Computed values

interstitial O atom in the vicinity of the a-ZrO2/a-Al2O3 interface, d = 0.9 Å from interface 1 into a-Al2O3, first shell: 2 Al / 1 Zr (charge +2), 3 Al (charge -2); TASK (remark: one site in one model; the defect moves or rebonds away from this site; not converged with the cell's size; the same calculation in HSE06 missed its lab check); defect effective U parameter centered on charge state +1 -0.40 eV
near-interface V_As at the cation-terminated In0.5Ga0.5As(001)/Al2O3 interface, interface 1 (Al2O3 on the upper cation-terminated (001) face of In0.5Ga0.5As), 4.9 Å into In0.5Ga0.5As, bonded to 2 Ga + 2 In; HISS (remark: one site in one model; the defect moves or rebonds away from this site; includes a wider rearrangement of the stack; the same calculation in HSE06 missed its lab check); defect effective U parameter centered on charge state -2 -0.15 eV
N on O's site near the interface of amorphous HfO2 on amorphous InGa3Zn2O8, 5.5 Å into the amorphous HfO2 from interface 1, at a site bonded to 4 Hf; r2SCAN (remark: one site in one model; includes a wider rearrangement of the stack; the same calculation in HSE06 missed its lab check); defect effective U parameter centered on charge state +2 0.82 eV; defect effective U parameter centered on charge state +1 -0.62 eV; defect effective U parameter centered on charge state 0 0.21 eV
V_Ge near the Al2O3/Ge(001) interface, on the Ge side, 3.3 Å from interface 1 (Al2O3 on the top (001) face of Ge), site with 4 Ge nearest neighbors; HSE06 (remark: one site in one model; the defect moves or rebonds away from this site; its rebonding leaves an atom further out short of a bond; not converged with the cell's size; a charge may be bound only by the small cell; this method missed its lab check); defect effective U parameter centered on charge state -2 0.24 eV
N on O's site near the interface of amorphous HfO2 on amorphous In3GaZn2O8, 2.6 Å into the amorphous In3GaZn2O8 from interface 1, at a site bonded to 3 In + 1 Zn; HSE06 (remark: one site in one model; includes a wider rearrangement of the stack; this method missed its lab check); defect effective U parameter centered on charge state +1 0.29 eV; defect effective U parameter centered on charge state 0 -0.55 eV
V_O near an interface of Al2O3/SiO2/Si(001), 2.2 Å deep in a-SiO2 beyond interface no. 3 (second interface of SiO2 with Al2O3), 1 Al and 1 Si around the site; HISS (remark: one site in one model; the same calculation in HSE06 missed its lab check); defect effective U parameter centered on charge state +1 -1.37 eV
interstitial O near the SiO2/Si0.75Ge0.25(110) interface, with the Si0.75Ge0.25 strained to Si, Si0.75Ge0.25 side of interface 1, 1.8 Å in, coordinated by 2 Si when charged 0 and by 2 Si when charged -2; HSE06 (remark: one site in one model; this method missed its lab check); defect effective U parameter centered on charge state -1 -1.29 eV
Ge vacancy near the interface of pseudomorphic Si on Si0.75Ge0.25(001), depth in Si0.75Ge0.25 = 7.5 Å relative to interface 1, first-shell neighbours 2×Ge, 2×Si; r2SCAN (remark: one site in one model; a nearby site is lower; a lower state of another sort isn't counted; includes a wider rearrangement of the stack; the same calculation in HSE06 missed its lab check); defect effective U parameter centered on charge state -1 0.24 eV
O vacancy close to the Si(001)/HfSiO4 interface, 2.7 Å into the amorphous HfSiO4 film, measured from interface 1 (top (001) surface of Si in contact with HfSiO4), mixed-coordination site (2 Hf, 1 Si); TASK (remark: one site in one model; includes a wider rearrangement of the stack; not converged with the cell's size; a lower structure may be missing; the same calculation in HSE06 missed its lab check); defect effective U parameter centered on charge state +1 -0.36 eV
interstitial O in amorphous In-Ga oxide (In:Ga = 1:1), at a site where it rests at charge 0 as a peroxide ion, with O bonded to Ga at 1.91 Å, In at 2.38 Å, and O bonded to In at 2.12 Å, In at 2.13 Å; HSE06 (remark: a learned potential made the glass; not checked against measurements, and a related check on crystals missed; a single hole may be bound too weakly; one site in one model); effective Hubbard correlation energy U of the defect -0.78 eV
V_Si near the SiO2/Si(111) interface, 0.7 Å deep in the Si from interface 2, site with 1 O and 3 Si bonds; TASK (remark: one site in one model; not converged with the cell's size; the same calculation in HSE06 missed its lab check); defect effective U parameter centered on charge state 0 1.06 eV; defect effective U parameter centered on charge state -1 0.49 eV
interstitial H near the interface of GeO2 on Ge(111), 1.5 Å into the amorphous GeO2 from interface 1, bonded to 1 O at charge +1, bonded to 1 O at charge -1; TASK (remark: one site in one model; the H stays a proton, with its electrons on the stack's own atoms; the same calculation in HSE06 missed its lab check); defect effective U parameter centered on charge state 0 0.43 eV
interface-adjacent O vacancy for o-HfO2(100) on a-SiO2, site in the amorphous SiO2 film, 5.7 Å off interface 1, CN = 2 (Si); HSE06 (remark: one site in one model; includes a wider rearrangement of the stack; this method missed its lab check); defect effective U parameter centered on charge state +1 -1.24 eV
near-interface C vacancy at nitrided SiO2 on the polar faces of 4H-SiC, 3.8 Å into the 4H-SiC from interface 1, the Si face, (0001), of 4H-SiC against nitrided SiO2, at a site bonded to 4 Si; TASK (remark: one site in one model; the same calculation in HSE06 missed its lab check); defect effective U parameter centered on charge state +1 0.16 eV; defect effective U parameter centered on charge state 0 1.02 eV; defect effective U parameter centered on charge state -1 -0.33 eV
near-interfacial V_O in an amorphous HfO2/Al2O3 bilayer, both layers amorphous, site in the amorphous Al2O3 film, 1.9 Å off interface 1, CN = 3 (Al); r2SCAN (remark: one site in one model; not converged with the cell's size; a lower structure may be missing; the same calculation in HSE06 missed its lab check); defect effective U parameter centered on charge state +1 -0.65 eV
O vacancy close to the Ge(001)/SiO2 interface, site in the amorphous SiO2 film, 5.3 Å off interface 2, CN = 2 (Si); HSE06 (remark: one site in one model; this method missed its lab check); defect effective U parameter centered on charge state +1 -2.31 eV
oxygen vacancy near the interface between amorphous Al2O3 and ZnO(11-20), site in the amorphous Al2O3 film, 1.7 Å off interface 1, CN = 3 (Al); r2SCAN (remark: one site in one model; a nearby site is lower; a lower state of another sort isn't counted; a lower structure may be missing; the same calculation in HSE06 missed its lab check); defect effective U parameter centered on charge state +1 -0.79 eV
As-site vacancy near the interface of Al2O3 atop As-terminated GaAs(001), 3.6 Å into the GaAs from interface 1, the upper As-terminated (001) face of GaAs against Al2O3, at a site bonded to 4 Ga; r2SCAN (remark: one site in one model; the defect moves or rebonds away from this site; not converged with the cell's size; the same calculation in HSE06 missed its lab check); defect effective U parameter centered on charge state -1 0.64 eV; defect effective U parameter centered on charge state -2 -0.14 eV
near-interface H interstitial at Al2SiO5 on GaN(0001), depth 1.8 Å in GaN from interface 1 between Ga-face (0001) GaN and Al2SiO5, coordinated by 1 N at q = +1, by 1 Ga at q = -1; HSE06 (remark: one site in one model; the H stays a proton, with its electrons on the stack's own atoms; its depth differs with its charge; this method missed its lab check); defect effective U parameter centered on charge state 0 -1.24 eV
N_O in amorphous Ga-Zn oxide (Ga:Zn = 2:1), O site originally coordinated by two Ga at 1.83 and 1.84 Å and one Zn at 2.02 Å; HSE06 (relaxed in HSE06) (remark: a learned potential made the glass; not checked against measurements, and a related check on crystals missed; one site in one model); effective Hubbard correlation energy U of the defect 1.20 eV
Ga-on-Si substitution near the Si3N4/polar GaN interfaces, 5.0 Å into the amorphous Si3N4 from interface 2, the N face, (000-1), of GaN against Si3N4, at a site bonded to 4 N; TASK (remark: one site in one model; involves a charge at which the stack's own anions bond to each other; the same calculation in HSE06 missed its lab check); defect effective U parameter centered on charge state 0 0.81 eV
V_Si near the HfO2/Si(001) interface, 4.6 Å into the Si from interface 2, the lower (001) face of Si against HfO2, at a site bonded to 4 Si; r2SCAN (remark: one site in one model; a nearby site is lower; a lower state of another sort isn't counted; the defect moves or rebonds away from this site; not converged with the cell's size; the same calculation in HSE06 missed its lab check); defect effective U parameter centered on charge state 0 0.85 eV; defect effective U parameter centered on charge state -1 0.15 eV
interstitial O near the interface of HfO2 on GaN(0001), 1.0 Å into the amorphous HfO2 from interface 1, the Ga face, (0001), of GaN against HfO2, bonded to 2 Ga + 1 N at charge +2, bonded to 1 Ga + 2 Hf at charge -2; HSE06 (remark: one site in one model; the defect moves or rebonds away from this site; its depth differs with its charge; this method missed its lab check); defect effective U parameter centered on charge state +1 -0.18 eV
interstitial O atom in the vicinity of the a-SiO2/a-InGaZnO4 interface, 1.2 Å into the amorphous InGaZnO4 from interface 1, bonded to 1 In + 1 O at charge +2, bonded to 2 Ga + 1 In at charge -2; TASK (remark: one site in one model; includes a wider rearrangement of the stack; the defect moves or rebonds away from this site; not converged with the cell's size; the same calculation in HSE06 missed its lab check); defect effective U parameter centered on charge state +1 0.18 eV
nitrogen substituting for oxygen near the interface of amorphous Al2O3 on amorphous InGaZn4O7, site in the amorphous Al2O3 film, 5.2 Å off interface 1, CN = 3 (Al); HSE06 (remark: one site in one model; this method missed its lab check); defect effective U parameter centered on charge state 0 -0.08 eV
interstitial O near the SiO2/Si0.5Ge0.5(001) interface, with the Si0.5Ge0.5 strained to Si, Si0.5Ge0.5 side of interface 1, 0.1 Å in, coordinated by 2 Si when charged 0 and by 2 Si when charged -2; HSE06 (remark: one site in one model; its rebonding leaves an atom further out short of a bond; this method missed its lab check); defect effective U parameter centered on charge state -1 -2.69 eV
Al vacancy near the interface of Si3N4 on polar Al0.25Ga0.75N surfaces, interface 1, metal-polar (0001) surface of Al0.25Ga0.75N adjoining Si3N4: site 5.8 Å within Al0.25Ga0.75N, bonded to 4 N; HSE06 (remark: one site in one model; the defect moves or rebonds away from this site; this method missed its lab check); defect effective U parameter centered on charge state +3 1.16 eV
Al vacancy near the interface of SiO2 on polar Al0.25Ga0.75N surfaces, interface 1, metal-polar (0001) surface of Al0.25Ga0.75N adjoining SiO2: site 5.8 Å within Al0.25Ga0.75N, bonded to 4 N; HISS (remark: one site in one model; the defect moves or rebonds away from this site; not converged with the cell's size; an unsure charge correction; the same calculation in HSE06 missed its lab check); defect effective U parameter centered on charge state +3 0.94 eV
interface-adjacent O vacancy for o-Hf0.5Zr0.5O2(100) on a-Al2O3, d = 2.1 Å from interface 2 into the orthorhombic Hf0.5Zr0.5O2 layer, nearest neighbours 1 Hf, 2 Zr; TASK (remark: one site in one model; the same calculation in HSE06 missed its lab check); defect effective U parameter centered on charge state +1 0.59 eV; defect effective U parameter centered on charge state 0 1.16 eV; defect effective U parameter centered on charge state -1 -0.03 eV
nitrogen substituting for oxygen near the interface of amorphous Al2O3 on amorphous InGa3Zn2O8, d = 1.8 Å from interface 1 into a-Al2O3, first shell 2 Al / 1 Ga; HISS (remark: one site in one model; includes a wider rearrangement of the stack; not converged with the cell's size; the same calculation in HSE06 missed its lab check); defect effective U parameter centered on charge state +2 0.92 eV
a Ga vacancy near the interface of pseudomorphic Al0.5Ga0.5N on GaN(0001), 1.6 Å into the GaN from interface 2, the N face, (000-1), of GaN against Al0.5Ga0.5N, at a site bonded to 4 N; HSE06 (remark: one site in one model; the defect moves or rebonds away from this site; a broken-symmetry spin state; this method missed its lab check); defect effective U parameter centered on charge state +1 -0.11 eV